Calculated properties

With r2SCAN, we obtain for the (10-11) surface plane of CoRh4 (R-3m) (4.6 Å film) a net magnetic moment of 1.2 μB/atom.
With r²SCAN+rVV10, we obtain for the (110) surface plane of Co3Ir4Ru (P4/mmm) (3.7 Å film) a net magnetic moment of 1.2 μB/atom.
With HSE06, we obtain for RuCoPbO6 (P312) a net magnetic moment of 0.1 μB/atom.
Calculations on Fe2PtNi4 (Cm) with r2SCAN yield a net magnetic moment of 1.3 μB/atom.
Calculations on a (010)-oriented film of FeSr2BaO5 (about 12 Å thick (on the ordered crystal's own axes), with S for the outermost O) with HSE12 yield a net magnetic moment of 0.6 μB/atom.
With r²SCAN+SOC, we obtain for the (001) surface plane of scheelite-type VDyO4 (5.6 Å film) a net magnetic moment of 0.8 μB/atom.
Calculations on rock-salt NpTe with HSE12s (remark: doubtful: the run may have ended in a false, metastable or unconverged electronic or spin state) yield a net magnetic moment of 2.1 μB/atom.
With SOGGA, we obtain for the (100) surface plane of CuSr2Ge2O7 (P-421m) (12.4 Å film) (remark: doubtful: the run may have ended in a false, metastable or unconverged electronic or spin state) a net magnetic moment of 0.1 μB/atom.
With MS1, we obtain for NiPtCo2 (I4/mmm) a net magnetic moment of 1.2 μB/atom.
Calculations on Al8Cr (I4/mmm) with r2SCAN yield a net magnetic moment of 0.3 μB/atom.
With rVV10, we obtain for Co3Ti2Sc (P4/mmm) a net magnetic moment of 0.3 μB/atom.
With HSE06, we obtain for Ca2NiO4 (Fd-3m) a net magnetic moment of 0.6 μB/atom.
With r2SCAN, we obtain for ordered PuAs0.25P0.75 (Pm-3m) a net magnetic moment of 2.5 μB/atom.
Calculations on a (10-10)-oriented film of Fe2Ge (about 11 Å thick, with Pt for the outermost Fe) with PBEsol yield a net magnetic moment of 1.2 μB/atom.
With r2SCAN, we obtain for the (010) surface of Cu3Nb2O8 (P-1) (14.4 Å film) (remark: not the ground state) a net magnetic moment of 0.2 μB/atom.
Calculations on the (100) surface plane of NiPd3 (I4/mmm) (3.8 Å film) with HSE03 (remark: doubtful: the cells may be in different spin or electronic states, so their differences needn't come from the stated change) yield a net magnetic moment of 0.5 μB/atom.